We ran DFT (PBEsol) on Mg2WB6 (P6/mmm) (-1% (0001) biaxial strain) (remark: doubtful) and found that its strain-induced change in total energy is 3.690 meV per atom.

When HfSn2N4 (Pm) is calculated with DFT (r2SCAN), the harmonic average of the effective mass of holes over crystal directions is 1.562 m₀.

We ran DFT (PBEsol) on ZrSiC2 (P3m1) and found that its average volume per atom is 13.1 Å³/atom.

When NaCu4Se3 (P4/mmm) is calculated with PW91, the computed energy band gap is 0.00 eV.